formula  symmetry  theory  remark  energy of mixing from TiO2 and SnO2 in the P6222 structure [meV/atom]
Ti₂SnO₆  #21  DFT (PBE)  doubtful: it includes the strain energy of another functional's geometry  -12.63